Calculated properties

We ran vdW-DF3-opt1 on a (1 0 0) slab of NbNiGe (Pnma, #62) (6.2 Å thick film) (remark: doubtful: it includes the strain energy of another functional's geometry) and found that its surface energy is 2.88 J m⁻².